We ran r2SCAN+D3(BJ) on a sheet of HfPt3S8 (C2/m) (1 layer) and found that its ionization energy is 6.50 eV.
When a (11-20) slab of HgSbAs (P3m1) (4.0 Å film) is calculated with BEEF-vdW, the ionization energy is 4.75 eV.
We ran r2SCAN+D3(BJ)+SOC on the (11-20) surface of Sc2PAs (R-3m) (3.8 Å film) and found that its ionization energy is 4.91 eV.
When the (010) surface of InAl3As3Sb (Cm) (6.3 Å film) is calculated with r2SCAN+D3(BJ), the ionization energy is 5.43 eV.
We ran HLE17 on a 2D sheet of Sr<sub>2</sub>SnI<sub>6</sub> (C2/m) (2 layers) and found that its ionization energy is 7.63 eV.
We ran DFT (r2SCAN) on the (001) surface of CaCuO2 (Cmcm) (7.7 Å film) and found that its ionization energy is 4.27 eV.
We ran TPSS on the (110) surface of Al2AsBi (I-42d) (10.6 Å film) and found that its ionization energy is 4.80 eV.
When a (010) slab of ZrSSe (Pnma) (3.8 Å film) is calculated with hybrid DFT (HSE06), the ionization energy is 6.68 eV.